polar orthorhombic (Pca21) HfO2 with N on 1.56% of the anion sites and F on 1.56% of the anion sites, no external stress, supercell composition Hf32O62NF / hybrid DFT (HSE06) (remark: not checked against measurements) / average high-frequency dielectric constant ε_∞ 4.43
polar orthorhombic (Pca21) ZrO2 with Al on 12.5% of the cation sites and Nb on 12.5% of the cation sites, no applied stress, one SQS realization with cell contents Zr24Al4Nb4O64 / DFT (r2SCAN) (remark: not checked against measurements) / average high-frequency dielectric constant ε_∞ 4.95
tetragonal (P42/nmc) HfO2 with Pr on 12.5% of the cation sites and compensating vacancies on 3.12% of the O sites, stress-free, one quasi-random Hf28Pr4O62 cell / r²SCAN+rVV10 (remark: not checked against measurements; the tetragonal cell is distorted, and is tetragonal only on average; the cell is held, and may deform if free) / average high-frequency dielectric constant ε_∞ 4.70
Ti-doped monoclinic ZrO2 (P21/c) with 37.5% of cation sites substituted, no applied stress, one SQS realization with cell contents Zr20Ti12O64 / DFT (PBEsol) (remark: not checked against measurements) / average high-frequency dielectric constant ε_∞ 6.03
ZrO2 in the tetragonal P42/nmc structure with Mg replacing 3.12% of the cations, charge-balanced by vacancies on 1.56% of the O sites, epitaxial constraint: polar phase (111), biaxial strain -1%, orientation of lowest energy for this phase, 1 SQS, Zr31MgO63 / DFT (r2SCAN) (remark: not checked against measurements) / average high-frequency dielectric constant ε_∞ 5.00
P21/c ZrO2 with 3.12% of the cations replaced by Lu and 3.12% by Ta, no applied stress, one SQS realization with cell contents Zr30LuTaO64 / DFT-LDA (remark: not checked against measurements) / average high-frequency dielectric constant ε_∞ 5.31
t-phase ZrO2 (space group P42/nmc) with 6.25 cation% Ti, epitaxial constraint: polar phase (111), biaxial strain -2%, orientation of lowest energy for this phase, 1 SQS, Zr30Ti2O64 / DFT (r2SCAN) (remark: not checked against measurements) / average high-frequency dielectric constant ε_∞ 5.09
lanthanum and tantalum co-doped tetragonal-phase ZrO2 (P42/nmc), at 6.25% and 6.25% of cation sites, respectively, no applied stress, one SQS realization with cell contents Zr28La2Ta2O64 / DFT-LDA (remark: not checked against measurements) / average high-frequency dielectric constant ε_∞ 5.58